B3LYP-D4/C-PCM predicts that the second transition state in the aqueous cleavage of the Si-Sn bond of SiH2(OH)-SnH3 (a cluster model of SiGeSn) by HF2⁻ (3 further explicit waters, etchant at 1 mol/L, direct path with no adduct; at this point: Si-F forms and H transfer) has a Si-Sn distance (bond to the leaving group) of 4.945 Å, a magnitude of the imaginary frequency of 197 cm-1, a Si-F distance (forming bond) of 2.222 Å and an angle between the forming bond and the bond to the leaving group of 85 degrees. r2SCAN ΔSCF on r2SCAN+rVV10 geometries predicts that a Hf atom (in Br3Hf; bonded to 3 Br, and to 3 O of the surface) of reacted HfBr4 (split into Br3Hf (on Hf and O) and Br (on Hf)) on hydroxylated monoclinic HfO2(-111), with 2.3 terminal OH and 2.3 bridging OH per nm² (coverage 0.76 per nm²) (remark: not checked against measurements; other products may be lower; less sure for a transition metal in a compound) has a core-level Hf 4f7/2 binding-energy shift (relative to Hf bonded to 4 Br in gaseous HfBr4) of -1.70 eV, an initial-state part of the Hf 4f7/2 shift (relative to Hf bonded to 4 Br in gaseous HfBr4) of -0.75 eV and a final-state (screening) part of the Hf 4f7/2 shift (relative to Hf bonded to 4 Br in gaseous HfBr4) of -0.95 eV. HSE06 hybrid DFT predicts that N on the Si site in beta-Si3N4 (charge +2, spin 1/2, about Cs symmetry, nucleus: Si with 4 N at 1.73 to 1.76 Å, 3.34 Å from the atom with the most spin, mean of 2 alike) (remark: the isotropic part lacks core polarization) has an isotropic ²⁹Si hyperfine coupling a of 2.38 MHz and an axial ²⁹Si hyperfine coupling b (A∥ = a + 2b) of -0.51 MHz. rev-vdW-DF2 predicts that H adsorbed on the Si-terminated (112) surface of tetragonal MoSi2 with 9.7 preadsorbed N atoms per nm² (cell cross-section 1.24 nm^2) (remark: this method missed its lab check on clean surfaces; the surface itself rearranges; the layer rearranges into a lower form than its reference; may include a further rebuilding of the surface) has a formation energy (against H2(g)) of -0.68 eV and a change in adsorption energy from the clean surface (positive if weaker) of -0.16 eV. r2SCAN meta-GGA gives an extra rubidium atom in fluorosilicate glass (SiOF) with F content of 7% (in charge state +1, mean value across supercells) (remark: the glass is a bond-switching model) a Bader charge of Rb (at the transition state of migration) of 0.91 e, a net spin moment (at the transition state of migration) of 0 μB, a distance from Rb to its nearest atom (at the transition state of migration) of 2.59 Å and a strain energy of the glass (at the transition state of migration) of 0.88 eV. HSE06 hybrid DFT gives wurtzite Al0.75Sc0.25N with Hf on 2.08% of the cation sites and C on 2.08% of the anion sites (stress-free, one quasi-random Al35Sc12HfCN47 cell) (remark: the same calculation in r2SCAN+rVV10 missed its lab check) an electromechanical coupling kt² of 18.6 %. CCSD(T)//ωB97X-D3(BJ) gives the gas-phase dissociation iBu → C3H6 + CH3 (parent molecule: isobutyl radical) (remark: not checked against measurements) a bond dissociation energy at 0 K of 0.89 eV. r2SCAN meta-GGA predicts that the Σ25 (534)[11-2] symmetric tilt grain boundary in fcc Cu (remark: this method missed its lab check) has a grain boundary energy of 0.879 J/m² and an excess volume per area of 0.25 Å. ωB97X-D3(BJ) predicts that gaseous ScCl3(NCMe)⁺ (doublet, cation of: (acetonitrile)trichloroscandium) has a zero-point energy of 1.385 eV. HSE06 hybrid DFT gives Ta on the Al site in wurtzite AlN [P63mc] (Δμ_i = 0 for all elements, relative to the elemental phases) (remark: a hybrid suits this metal reservoir poorly; not checked against measurements) a formation energy with Fermi level in mid gap of 2.72 eV, a most stable charge with Fermi level in mid gap of 2 e, a formation energy with Fermi level at valence band top (charge +2) of -2.88 eV, a formation energy with Fermi level at valence band top (charge +1) of 0.46 eV, a formation energy with Fermi level at valence band top (charge 0) of 4.49 eV and a formation energy with Fermi level at valence band top (charge -1) of 9.71 eV. rev-vdW-DF2 predicts that the CH2F2/TiN(100) adsorption system with a bare substrate (adsorbed without dissociation, 0.86/nm²) (remark: the same calculation in r2SCAN+rVV10 missed its lab check; the program warned about an electronic state) has an adsorption energy (negative if bound) of -0.36 eV. r2SCAN molecular dynamics gives a recoiling O atom in MgO [Fm-3m] (bonded to 6 Mg, 184-atom cell at 0 K, kicked along [0.2 -0.44 1], 26° from pointing at a bonded neighbour, on a line that passes 0.8 Å from the Mg atom 4.6 Å ahead) a farthest excursion of the struck atom (after a recoil of 39.1 eV) of 3.58 Å and a farthest excursion of the struck atom (after a recoil of 42.8 eV) of 3.62 Å. LC-ωPBE-D3(BJ)/SMD//B3LYP-D4 with no outer waters predicts that the aqueous conversion of [Cd(HO2)2(H2O)4] (octahedral, singlet, ligand bound by 2 O, protonated at O ×2) to [Cd(HO2)(H2O2)(OH)(H2O)2] (square pyramidal, singlet, ligand bound by 1 O and 1 OH, protonated at O ×2 and coordinated O) (balanced by liquid water; ligand, in any protonation state: peroxide) (remark: not checked against measurements) has a standard Gibbs energy change at 25 °C of -13.4 kJ/mol. r2SCAN+rVV10 predicts that a shorted FeCAP made of (001)-oriented Pca21 Hf0.5Zr0.5O2 and Mo(110) electrodes (8 cation planes thick, ordered alloy, bcc Mo strained to fit the film, abrupt single-domain model, polarization counted from cubic fluorite, polarized from bottom to top, with one O vacancy between cation planes 2 and 3 from the bottom, on a site that is threefold in the bulk, one per 79 Å², neutral cell, planes counted from the interface that the polarization points away from) (remark: not checked against measurements) has a density of states at the Fermi level in cation plane 1 of 0.14 per eV per cation, a density of states at the Fermi level in cation plane 2 of 0.012 per eV per cation, a density of states at the Fermi level in cation plane 3 of 0.00091 per eV per cation, a density of states at the Fermi level in cation plane 4 of 8.3e-05 per eV per cation, a density of states at the Fermi level in cation plane 5 of 6.4e-05 per eV per cation and a density of states at the Fermi level in cation plane 6 of 0.00070 per eV per cation. r2SCAN meta-GGA predicts that a Zn atom (bonded to 3 O; to 4 O without the defect; 1.70 Å from the defect) at an O vacancy (charge 0; the missing O was bonded to 4 Zn; nearest metals Zn at 1.6 Å, Zn at 1.7 Å, Zn at 1.7 Å, Zn at 1.9 Å and Zn at 3.7 Å) in amorphous Ga-Zn oxide (Ga:Zn = 1:5) (remark: such values missed their lab check; a learned potential made the glass; the sign means little, as η is near 1) has a quadrupole coupling C_Q of ⁶⁷Zn of 15.7 MHz and a field-gradient asymmetry η of 0.96. r2SCAN+rVV10 gives rock salt AlN with Si on 6.25% of the cation sites and compensating vacancies on 2.08% of the cation sites (stress-free, one quasi-random Al44Si3N48 cell) an effective coordination number of Al of 5.9, a mean bond length of Al of 2.012 Å, an effective coordination number of Si of 5.9, a mean bond length of Si of 1.922 Å, an effective coordination number of N of 5.8 and a mean bond length of N of 2.005 Å. rev-vdW-DF2 predicts that an ordered monolayer of the phosphonic acid C12H27O3P (R-PO(OH)2 → RPO3H* + H*, R = dodecyl, H* on a surface anion) on clean (101) facet of anatase-phase TiO2 (surface density 5.17 molecules per nm², 2 in each cell) (remark: not checked against measurements; protons moved, so the layer isn't quite the equation's product) has a reaction energy per molecule (from the uncoated surface and the gas, negative if favourable) of -2.81 eV and a reaction energy per area (from the uncoated surface and the gas, negative if favourable) of -14.5 eV/nm². r2SCAN ΔSCF on r2SCAN+rVV10 geometries gives a surface O atom (bonded to Ga and In, and to Zn of the adsorbate; 0.1 Å below the adsorbate-free surface's top heavy atom) beside intact adsorbed ZnCl2 on bare amorphous InGaZnO4 (coverage 0.86 per nm²) (remark: its lab check passed, but had no case like this; one small patch, and a learned potential made the glass) a core-level O 1s binding energy (from the vacuum level of the adsorbate-free surface, calibrated to one measured line) of 536.50 eV, a core-level O 1s binding-energy shift (relative to the substrate's own line) of 0.47 eV, an initial-state part of the O 1s shift (relative to the substrate's own line) of 0.27 eV and a final-state (screening) part of the O 1s shift (relative to the substrate's own line) of 0.20 eV. r2SCAN on HSE06 geometries predicts that a substitutional S dopant in diamond cubic Si [Fd-3m] (charge +1, spin 1/2, about C3v symmetry, nucleus: Si with 3 Si at 2.35 Å and 1 S at 2.45 Å, with the most spin, mean of 3 alike) (remark: the isotropic part lacks core polarization) has an isotropic ²⁹Si hyperfine coupling a of -39.2 MHz and an axial ²⁹Si hyperfine coupling b (A∥ = a + 2b) of -12.8 MHz. scalar-relativistic r2SCAN predicts that a pair of neutral Se and Y atoms in vacuum (for the lowest-energy unrestricted determinant found) has an expectation value of S² (2.2 Å apart) of 0.75. r2SCAN-D4//ωB97X-D3(BJ) predicts that the reactant complex of the gas-phase silylation InCl3 + SiH2Cl2 → In(SiHCl2)Cl2 + HCl (singlet) (remark: not checked against measurements) has an enthalpy at 298 K relative to the separated reactants of -35.6 kJ/mol. RPBE//rev-vdW-DF2 gives the reaction CHCOH* → CCOH* + H* on Ru(0001) an activation barrier from the adsorbed reactant of 0.79 eV and an energy of the transition state relative to the gas-phase reactant of -1.97 eV. optB88-vdW//r2SCAN+rVV10 gives the reaction Mo(CO)6 → Mo(CO)5* + CO* at a full inhibitor layer of iodoethane (bound by EtI → C2H4* + I* + ½ H2; 2.7 per nm²) on bare W(110) (1.48 nm² cell) (remark: not checked against measurements; from a constrained structure, not a true saddle; the inhibitors move aside, over an unknown barrier; the top may be a constrained point on the way into the layer) a transition-state energy (relative to the separated reactants) of 0.17 eV and a shift of the transition-state energy by the inhibitor (inhibited less uninhibited surface, each at its best site) of 4.67 eV. B2GP-PLYP-D3(BJ)//ωB97X-D3(BJ) gives the gas-phase ion-pair formation e⁻ + Ru(EtCp)Et(CO) → Ru(EtCp)Et⁻ + CO⁺ + e⁻ (remark: not checked against measurements) a thermochemical threshold energy at 0 K of 16.04 eV. r2SCAN meta-GGA gives Sn_Si at a single Shockley stacking fault (1SSF) of type (4,2) on (0001) in SiC [P63mc] (6H polytype, Zhdanov stacking sequence running towards the silicon face, in the 0 charge state) (remark: not checked against measurements) a segregation energy (on the site nearest the fault plane, negative if bound) of 0.046 eV and a segregation energy (on the lowest site near the fault, negative if bound) of 0.000 eV. HSE06 hybrid DFT predicts that wurtzite GaN with 8.33% Mg and 4.17% Ta on the cation sublattice (fully relaxed, single Ga42Mg4Ta2N48 SQS) (remark: not checked against measurements) has a lattice constant a of 3.211 Å and a lattice constant c of 5.195 Å. PBEsol on r2SCAN geometries predicts that an O vacancy (2.0 Å into the amorphous HfO2 from the electrode's outer plane; nearest its centre are O at 1.7 Å, Hf at 1.7 Å and Hf at 1.8 Å) in a stack of amorphous HfO2 between TiN(001) electrodes (remark: atoms' shifts narrowly missed their lab check; one small model of the interface; the stack has a lower, rebuilt form) has an initial-state O 1s binding-energy shift caused by the defect (one atom 3.5 Å from the defect's centre) of -0.06 eV and an initial-state Ti 2p binding-energy shift caused by the defect (one atom 3.6 Å from the defect's centre) of -0.07 eV. HSE06 on r2SCAN geometries predicts that a Zn atom (bonded to 3 O; to 4 O without the defect; 2.91 Å from the defect) at an O vacancy holding two H (charge +2; as one H on metal and a hydroxyl; the missing O was bonded to 2 In and 2 Zn; nearest metals Zn at 1.8 Å, In at 2.1 Å, In at 2.4 Å, Zn at 3.0 Å and Ga at 3.4 Å) in amorphous In-Ga-Zn-O (In:Ga:Zn = 1:1:2) (remark: such values missed their lab check; a learned potential made the glass) has a quadrupole coupling C_Q of ⁶⁷Zn of 55.6 MHz. HSE06 on r2SCAN geometries gives an O atom (bonded to 1 In, 2 Ga and 1 Zn; 3.13 Å from the defect) at an O vacancy (charge 0; the missing O was bonded to 1 In, 2 Ga and 1 Zn; nearest metals Ga at 1.6 Å, In at 1.7 Å, Ga at 2.5 Å, Zn at 2.6 Å and In at 3.8 Å) in amorphous In-Ga-Zn-O (In:Ga:Zn = 1:2:1) (remark: such values missed their lab check; a learned potential made the glass) a quadrupole coupling C_Q of ¹⁷O of 2.04 MHz. HSE06 hybrid DFT predicts that V_O in a-In-Ga-Zn-O (In:Ga:Zn = 2:1:3) (Fermi level at the conduction band edge, relative to ½O2) (remark: a learned potential made the glass; not checked against measurements; some of its traps are shallow in r2SCAN, and may ionise in a larger cell) has a standard deviation over sites of the formation energy (charge 0) of 0.39 eV. r2SCAN+rVV10 predicts that the band of the skeletal bend at Hf bonded to three N and two O (mixed with the skeletal bend at N bonded to two C and Hf; torsion of CH3 bonded to N; one mode per cell) at the reacting site after the step O-H* + Hf(NEtMe)4 → O-Hf(NEtMe)3* + HNEtMe on hydroxylated α-cristobalite SiO2(101) (single silanols, 4.9 OH/nm²) (supercell cross-section 1.6 nm²) (remark: the product may have lower forms; less sure, as it couples to atoms that were held) has a share of the named motion in the band of 22 %. ωB97M-V/SMD//B3LYP-D4 gives the third transition state in the aqueous cleavage of the Si-O bond of SiF2-O in the ring SiF2O(SiH2O)2 (a cluster model of strained SiO2) by water (helped by H3PO4) (3 further explicit waters, etchant at 1 mol/L, associative path; at this point: Si-O breaks and H transfer) a Si-O Wiberg bond order (bond to the leaving group) of 0.42, an intrinsic atomic orbital charge on the central Si of 1.97 e and an intrinsic atomic orbital charge on the leaving O of -0.93 e.